zirconium dioxide (P2₁/c, No. 14) (baddeleyite cell with a < b < c and β = 99°, tensile strain along [100] under uniaxial-stress conditions) was studied in DFT (r2SCAN) (remark: this method missed its lab check; the functionals may not fail in the same way), where its theoretical strength as a fraction of the modulus of elasticity E equals 0.121.